Calculated properties

* LaHfGe (P4/nmm): HSE06 volume per atom 25.5 Å³ per atom
* Rb2AuF (R-3m): SevenNet-l3i5 (machine-learned potential) bulk modulus B0 13 GPa
* In4GaP2Sb3 (R3m), +1.6% (0001) biaxial strain: PBE0-1/3 computed band gap 1.02 eV
* Ba4SrTe5 (R-3m), +2.4% uniaxial strain along [0001]: SevenNet-0 (machine-learned potential) strain energy Es 1.743 meV atom⁻¹, longitudinal stress in uniaxial tension (+) or compression (−) 0.584 GPa